{"compound": "non-crystalline In–Ga–Zn oxide with [In]:[Ga]:[Zn] = 5:1:6", "system": "nearest metal to an H on metal at interstitial H (charge -1)", "method": "r²SCAN ΔSCF", "remark": "not checked against measurements; a learned potential made the glass; some sites include a lasting rearrangement of the glass; most sites probably have a lower form", "1σ of the In 3d CLS (N = 9 sites with In as that atom) [eV]": 0.20, "1σ of the Zn 2p CLS (N = 18 sites with Zn as that atom) [eV]": 0.24}
{"compound": "amorphous InGaZnO4", "system": "metal atom (of those within 4 Å) whose 1s level changes most at an O vacancy (charge +2)", "method": "r²SCAN ΔSCF", "remark": "not checked against measurements; a learned potential made the glass; some sites include a lasting rearrangement of the glass", "1σ of the In 3d CLS (N = 24 sites with In as that atom) [eV]": 0.24, "1σ of the Zn 2p CLS (N = 36 sites with Zn as that atom) [eV]": 0.43}
{"compound": "amorphous In-Zn oxide (In:Zn = 1:2)", "system": "metal atom (of those within 4 Å) whose 1s level changes most at interstitial H (charge +1)", "method": "HSE06 ΔSCF on r²SCAN geometries", "remark": "not checked against measurements; a learned potential made the glass; some sites include a lasting rearrangement of the glass", "1σ of the In 3d CLS (N = 6 sites with In as that atom) [eV]": 0.18}